| Formula | Space group | Case | Functional | Remark | Fermi contact term for ⁶⁹Ga [MHz] | Dipolar hyperfine coupling T(⁶⁹Ga) (A∥ = A_iso + 2T) [MHz] |
|---|---|---|---|---|---|---|
| wurtzite GaN | #186 | manganese-phosphorus pair (MnGa–PN), charge +2, spin 1, about C3v symmetry, nucleus: Ga with 4 N at 1.93 to 1.95 Å, 5.77 Å from the atom with the most spin, mean of 6 alike | DFT-HSE06 | the isotropic part lacks core polarization | 1.95 | 0.13 |